Simulation summary

1. MoNbSe₂Te₂, free-standing 2D crystal, +3% biaxial strain in its plane: DFT-LDA average DOS within approximately ±0.2 eV of the Fermi level 0.520 states/eV per atom
2. γ-tritin tetranitride: DFT (PBEsol) Hill shear modulus 98.35 GPa, VRH-averaged elastic modulus E 248.9 GPa, elastic stiffness coefficient c11 263.6 GPa, elastic stiffness coefficient c12 133.2 GPa, elastic stiffness coefficient c44 129.6 GPa [experiment: shear modulus = 64 GPa (γ, spinel, nanoindentation)]
3. RbK2Ni2O4 (Cmcm): r2SCAN meta-GGA largest atomic spin magnetic moment 0.420 μ_B
4. ZnMg₃Si₂O₈ (Pmc2₁, no. 26): PBE+U electron band mass 0.39 m₀
5. VBa₂O₃F (P4/nmm, no. 129): r2SCAN meta-GGA magnetic moment per atom 0.29 Bohr magnetons per atom
6. Cr₆ZrSi₆ (P6/mmm, no. 191): DFT (PBE) theoretical Eg sampled on the k-grid (possibly larger than the full-zone gap, set to 0 when less than 0.1 eV) 0.00 eV
7. molybdenum(IV) selenide, free-standing 2D crystal, +2% biaxial strain in its plane: HSE06@PBE theoretical bandgap 1.67 eV
8. SnGeSi₂O₈ (Cmm2, no. 35): DFT (PBEsol) electron band mass 0.31 m₀